Formula	Symmetry	measured	Functional	Remark	Result
In₂ZnSe₂S₂	P1	-	r2SCAN+rVV10 and r2SCAN	signs depend on the cell's orientation	piezoelectric constant d31 -2.2 pC/N; piezoelectric constant d32 2.1 pC/N; piezoelectric constant d33 0.1 pC/N; piezoelectric constant d34 0.5 pC/N; piezoelectric constant d35 -1.2 pC/N; piezoelectric constant d36 8.8 pC/N
Cu₃Ag₃P₂S₈	P1	-	DFT-r2SCAN	signs depend on the cell's orientation	piezoelectric constant d11 4.9 pC/N; piezoelectric constant d12 -2.0 pC/N; piezoelectric constant d13 -3.3 pC/N; piezoelectric constant d14 -0.2 pC/N; piezoelectric constant d15 -0.4 pC/N; piezoelectric constant d16 -1.0 pC/N
SrBiO2(NO3)	Cm	-	DFT-r2SCAN	signs depend on the cell's orientation	piezoelectric constant d31 0.7 pC/N; piezoelectric constant d32 -1.3 pC/N; piezoelectric constant d33 -1.6 pC/N; piezoelectric constant d35 0.7 pC/N
Pt₄SeS₃	P4̄m2	-	DFT-r2SCAN	signs depend on the cell's orientation	piezoelectric constant d15 -2.7 pC/N; piezoelectric constant d31 0.1 pC/N
Cu4TiSe4	I-42m	-	DFT-r2SCAN	signs depend on the cell's orientation	piezoelectric constant d14 4.0 pC/N; piezoelectric constant d36 0.5 pC/N
NiO₂	P6₃mc	-	r2SCAN+U+rVV10 and r2SCAN+U	signs depend on the cell's orientation	piezoelectric constant d15 7.7 pC/N; piezoelectric constant d31 0.0 pC/N; piezoelectric constant d33 -0.1 pC/N
eulytite-type Bi₄Ge₃O₁₂	-	piezoelectric coefficient d14 0.87 pC/N (cubic -43m, single crystal)	DFT-r2SCAN	signs depend on the cell's orientation	piezoelectric constant d14 -0.8 pC/N
NbTiLaO₆	C2	-	DFT-r2SCAN	signs depend on the cell's orientation	piezoelectric constant d34 1.9 pC/N; piezoelectric constant d36 4.5 pC/N
CaNiAsO₅H	P2₁2₁2₁	-	r2SCAN+U and HSE06	signs depend on the cell's orientation	piezoelectric constant d14 -0.9 pC/N; piezoelectric constant d25 0.7 pC/N; piezoelectric constant d36 -1.3 pC/N
Al₂Fe₃Si₃O₁₂	Cc	-	r2SCAN+U and HSE06	signs depend on the cell's orientation	piezoelectric constant d11 0.4 pC/N; piezoelectric constant d12 -0.3 pC/N; piezoelectric constant d13 0.3 pC/N; piezoelectric constant d15 1.2 pC/N; piezoelectric constant d24 0.0 pC/N; piezoelectric constant d26 0.2 pC/N
Zn3(BO3)(PO4)	Cm	-	DFT-r2SCAN	signs depend on the cell's orientation	piezoelectric constant d11 3.6 pC/N; piezoelectric constant d12 1.9 pC/N; piezoelectric constant d13 -4.1 pC/N; piezoelectric constant d15 -19.0 pC/N; piezoelectric constant d24 11.0 pC/N; piezoelectric constant d26 -1.3 pC/N
CuCoAs2O7	P1	-	r2SCAN+U and HSE06	signs depend on the cell's orientation	piezoelectric constant d11 -7.2 pC/N; piezoelectric constant d12 4.4 pC/N; piezoelectric constant d13 -3.3 pC/N; piezoelectric constant d14 4.0 pC/N; piezoelectric constant d15 -14.8 pC/N; piezoelectric constant d16 1.9 pC/N
TiCrBiO₆	P4₂nm	-	r2SCAN+U and HSE06	signs depend on the cell's orientation	piezoelectric constant d15 -8.2 pC/N; piezoelectric constant d31 -2.0 pC/N; piezoelectric constant d33 2.0 pC/N
Ag₂SiSe₃	Cc	-	r2SCAN+rVV10 and r2SCAN	signs depend on the cell's orientation	piezoelectric constant d31 -3.9 pC/N; piezoelectric constant d32 -0.6 pC/N; piezoelectric constant d33 3.9 pC/N; piezoelectric constant d35 11.6 pC/N
GaBiTe	Cm	-	r2SCAN+rVV10 and r2SCAN	signs depend on the cell's orientation	piezoelectric constant d11 13.3 pC/N; piezoelectric constant d12 -2.0 pC/N; piezoelectric constant d13 -2.8 pC/N; piezoelectric constant d15 -0.2 pC/N; piezoelectric constant d24 9.6 pC/N; piezoelectric constant d26 12.9 pC/N
Cu2InGaTe2Se2	C2	-	r2SCAN+rVV10 and r2SCAN	signs depend on the cell's orientation	piezoelectric constant d14 -0.9 pC/N; piezoelectric constant d16 0.3 pC/N; piezoelectric constant d21 -0.1 pC/N; piezoelectric constant d22 0.6 pC/N; piezoelectric constant d23 -0.6 pC/N; piezoelectric constant d25 -0.6 pC/N
Al₃InAs₄	P4̄3m	-	DFT-r2SCAN	signs depend on the cell's orientation	piezoelectric constant d14 -1.2 pC/N
V₄FeMnO₁₂	C2	-	r2SCAN+U and HSE06	signs depend on the cell's orientation	piezoelectric constant d34 -4.0 pC/N; piezoelectric constant d36 6.9 pC/N
half-Heusler HfCoSb	F-43m	-	DFT-r2SCAN	signs depend on the cell's orientation	piezoelectric constant d14 -4.0 pC/N
kesterite SnZnAg₂S₄	-	-	DFT-r2SCAN	signs depend on the cell's orientation	piezoelectric constant d14 16.2 pC/N; piezoelectric constant d15 -0.8 pC/N; piezoelectric constant d31 0.3 pC/N; piezoelectric constant d36 7.8 pC/N
C₅H₁₂CdCl₃N	Cc	-	r2SCAN+rVV10 and r2SCAN	signs depend on the cell's orientation	piezoelectric constant d31 0.0 pC/N; piezoelectric constant d32 2.4 pC/N; piezoelectric constant d33 -5.4 pC/N; piezoelectric constant d35 -6.3 pC/N
NbMnLaBaO₆	P1	-	r2SCAN+U and HSE06	signs depend on the cell's orientation	piezoelectric constant d31 3.1 pC/N; piezoelectric constant d32 -1.2 pC/N; piezoelectric constant d33 -6.9 pC/N; piezoelectric constant d34 10.2 pC/N; piezoelectric constant d35 1.1 pC/N; piezoelectric constant d36 1.4 pC/N
In₂ZnTe₂Se₂	C2	-	r2SCAN+rVV10 and r2SCAN	signs depend on the cell's orientation	piezoelectric constant d14 1.0 pC/N; piezoelectric constant d16 9.1 pC/N; piezoelectric constant d21 2.4 pC/N; piezoelectric constant d22 1.3 pC/N; piezoelectric constant d23 -4.4 pC/N; piezoelectric constant d25 3.6 pC/N
chalcopyrite BeGeN₂	-	-	DFT-r2SCAN	signs depend on the cell's orientation	piezoelectric constant d14 -0.5 pC/N; piezoelectric constant d36 0.1 pC/N